Simulation summary

Q: What does PBEsol give for LaY2In3 (P4/mmm)?
A: The frequency of the lowest Γ-point optical mode (negative values denote imaginary frequencies) is 68.83 cm^-1.

Q: What does PET-MAD-S 1.6 (machine-learned potential) give for L12 TaIr3 (pressure: 2 GPa)?
A: The frequency of the lowest Γ-point optical mode (negative values denote imaginary frequencies) is 137.2 cm^-1.

Q: What does r2SCAN give for Cu2CrO2 (P-3m1) (remark: not the ground state)?
A: The frequency of the lowest Γ-point optical mode (negative values denote imaginary frequencies) is 69.98 cm^-1.

Q: What does r2SCAN give for CdHg4Se5 (I-4m2)?
A: The frequency of the lowest Γ-point optical mode (negative values denote imaginary frequencies) is 15.30 cm^-1.

Task: estimate the PBEsol result for Rb2LiYF6 (Fm-3m).
Answer: frequency of the lowest Γ-point optical mode (negative values denote imaginary frequencies) 61.10 cm^-1, direction-averaged optical dielectric constant 2.275, n_avg (long-wavelength limit, mean over directions) 1.508 and birefringence (ne − no) 0.000

Q: What does rVV10 give for SnBeSe2 (P63mc)?
A: The frequency of the lowest Γ-point optical mode (negative values denote imaginary frequencies) is 20.35 cm^-1.

Task: estimate the HSEsol result for Y2Au2Ga (Cmmm).
Answer: frequency of the lowest Γ-point optical mode (negative values denote imaginary frequencies) 71.74 cm^-1

Task: estimate the r2SCAN result for FeB (P-6m2).
Answer: frequency of the lowest Γ-point optical mode (negative values denote imaginary frequencies) 569.1 cm^-1

Q: What does PBEsol give for Al4As3Sb (Pmm2)?
A: The frequency of the lowest Γ-point optical mode (negative values denote imaginary frequencies) is 64.54 cm^-1.

Task: estimate the HSE06 result for CaTiGa (P4/nmm).
Answer: frequency of the lowest Γ-point optical mode (negative values denote imaginary frequencies) 102.8 cm^-1

Task: estimate the HSE06 result for La2YFe3Si6 (C2/m) ([100], [010] shear strain component = +3.38%).
Answer: frequency of the lowest Γ-point optical mode (negative values denote imaginary frequencies) 99.59 cm^-1

Q: What does r2SCAN give for Tl2PdHgCl6 (C2/m) (+1.5% shear strain between [001] and [010])?
A: The frequency of the lowest Γ-point optical mode (negative values denote imaginary frequencies) is 27.38 cm^-1, the direction-averaged optical dielectric constant is 4.030 and the n_avg (long-wavelength limit, mean over directions) is 2.007.